First-principles data

When a free-standing (010) film of 4 cation layers cut from antipolar orthorhombic (Pbca) Hf0.5Zr0.5O2 (indexed on a 10.0 × 5.2 × 5.1 Å cell, Hf and Zr in alternate planes, bare) is calculated with r²SCAN+rVV10 (remark: not checked against measurements; it may have no barrier to the lower form; only metastable), the surface energy (mean of both faces) is 2.05 J/m2, the energy relative to the bulk monoclinic (P21/c) phase is 832.7 meV per cation, the energy above the lowest structure found for this film is 71 meV per cation and the magnitude of the difference between its faces' vacuum levels is 0.01 eV.